## CaS₃ (calcium trisulfide) (Pmm2)
PBEsol results
cell length a: 4.175 Å
cell parameter along the b axis: 5.143 Å
lattice parameter c: 3.887 Å
theoretical density: 2.711 g/cm³
average nearest-neighbor distance: 2.468 Å

## CsAgF₂ (R-3m)
PBEsol+U results
conduction-band effective mass: 0.44 mₑ

## HfZrSiGeTe₈, isolated sheet, +1% uniaxial strain along a shortest lattice vector
revPBE results
E_vac − E_VBM: 4.73 eV

## Zn₂TiGeO₆ (R3), on the lattice of Zn2SnGeO6
LAK results
calculated band gap: 3.09 eV

## enargite-type copper(I) tetrathiophosphate, +4.5% shear strain between [100] and [001]
PBEsol results
remark: doubtful
⟨ε_∞⟩: 10.30
directionally averaged long-wavelength refractive index: 3.209

## In3N2Sb (Imm2)
PBEsol results
atomic volume: 20.2 Å³ per atom

## Ta₃Nb₂VN₆ (Pm)
PET-OMat-S (machine-learned potential) results
remark: without LO-TO splitting
highest Γ-point phonon frequency: 647 cm-1

## PbCdSn₂S₄ (C2/m), -2.25% biaxial strain in the (100) plane
PBEsol results
longest Cd bond length in the first coordination shell: 2.774 Å
out-of-plane strain ε_⊥ for the (100) orientation: 2.672 %

## ordered Sc₀.₅In₀.₅N (C2/m), -1% biaxial strain in the (001) plane
LDA results
atomic volume: 11.6 Å³ per atom

## Li₆CoCl₈ Suzuki phase, -0.8% biaxial strain in the (111) plane
LDA results
highest spin magnetic moment among all atomic sites: 2.373 μB
strain energy: 0.508 meV/atom
mean biaxial stress (tension positive): -0.619 GPa

## B₃P₂As (I-4m2)
LDA results
conduction-band effective mass: 0.33 mₑ

## Zr2WTaSi4 (Pm)
r²SCAN results
atomic volume: 16.1 Å³ per atom